Compound; System; Theory; Remark; Result
Si(111), with one H on each top Si atom, then modified (added H: 3.5 per nm²); recoil ejection of SiH2 from the surface, kick along the outward normal to the group SiH2 as a whole, which has 2 Si-Si bonds to the surface and whose Si lies 0.94 Å below the highest atom, 1.15 nm² cell at 0 K, one trajectory after a recoil of 6.554 eV; r2SCAN molecular dynamics; -; "ΔE_pot at 8.37 fs 0.75 eV; ΔE_pot at 17.48 fs 2.14 eV; ΔE_pot at 28.77 fs 3.72 eV; ΔE_pot at 43.73 fs 4.82 eV; ΔE_pot at 65.55 fs 5.53 eV; ΔE_pot at 94.15 fs 5.65 eV"
bare (110) face of W; one impact of a neutral 50 eV Ar atom, incident along the normal, aimed at a point 0.1 Å from the highest W atom, on a line that passes 0.10 Å from W at the top and 1.48 Å from W 2.1 Å below the top, slab at 0 K, depths below the host's highest atom, negative above it; r2SCAN molecular dynamics; one trajectory, not a mean; "ΔE_pot at 27.1 fs 8.79 eV; ΔE_pot at 33.6 fs 3.77 eV; ΔE_pot at 39.7 fs 7.56 eV; ΔE_pot at 45.8 fs 11.70 eV; ΔE_pot at 51.8 fs 13.09 eV; ΔE_pot at 97.6 fs 16.65 eV"
Si0.5Ge0.5(100)-(2×1), with one H on each dimer atom, then modified (added HF: 1.6 per nm²); recoil ejection of SiF2 from the surface, kick along the outward normal to the group SiF2 as a whole, which has 1 Si-Si and 1 Si-Ge bonds to the surface and whose Si lies 1.45 Å below the highest atom, 1.22 nm² cell at 0 K, one trajectory after a recoil of 4.909 eV; r2SCAN molecular dynamics; -; "ΔE_pot at 14.8 fs 0.83 eV; ΔE_pot at 29.8 fs 2.00 eV; ΔE_pot at 52.3 fs 3.35 eV; ΔE_pot at 107.8 fs 4.34 eV; ΔE_pot at 236.8 fs 3.91 eV; ΔE_pot at 341.8 fs 3.75 eV"
bare (111) face of Pt; one impact of a neutral 14.3 eV Xe atom, incident at 45° from the normal, on a line that passes 1.17 Å from Pt at the top and 1.94 Å from Pt at the top, slab at 0 K, depths below the host's highest atom, negative above it; r2SCAN molecular dynamics; one trajectory, not a mean; ΔE_pot at 314 fs 2.95 eV
α-cristobalite SiO2(101) with 4.9 single silanols per nm²; recoil ejection of O from the surface, kick along the outward normal to the O atom, which has 2 O-Si bonds to the surface and lies 1.50 Å below the highest atom, 1.63 nm² cell at 0 K, one trajectory after a recoil of 12.07 eV; r2SCAN molecular dynamics; -; "ΔE_pot at 4.57 fs 1.81 eV; ΔE_pot at 9.87 fs 5.38 eV; ΔE_pot at 15.67 fs 7.89 eV; ΔE_pot at 26.07 fs 9.30 eV; ΔE_pot at 38.07 fs 10.04 eV; ΔE_pot at 53.07 fs 10.50 eV"
fluorinated (-111) facet of m-HfO2 carrying 18.3 F per nm²; one impact of a neutral 25 eV H atom, incident along the normal, aimed at a point 0.1 Å from the highest Hf atom, on a line that passes 0.54 Å from F 1.8 Å above the top and 0.10 Å from Hf at the top, slab at 0 K, depths below the host's highest atom, negative above it; r2SCAN molecular dynamics; one trajectory, not a mean; "ΔE_pot at 16.7 fs 0.57 eV; ΔE_pot at 57.3 fs 1.06 eV"